Simulation summary

Crystal, Symmetry, Method, Net moment [μB/atom]
Ga₂Te₂S, Imm2, r2SCAN+rVV10, 0.00
CuGaTeSe, I2₁2₁2₁, r2SCAN+rVV10, 0.00